Crystal, Case, Functional, Remark, "Core-level C 1s binding-energy shift (relative to C bonded to 3 H and C in gaseous Hacac, 1.50 Å from its heavy neighbour) [eV]"
clean α-Al2O3(0001) surface, "C atom (in C5H7O2; bonded to 3 H and C; one of 2 alike) of reacted acetylacetone (enol) (split into C5H7O2 (on Al) and H (on O)), surface concentration Γ = 0.73 nm⁻²", PBEsol ΔSCF on r²SCAN+rVV10 geometries, not checked against measurements; other products may be lower, -0.56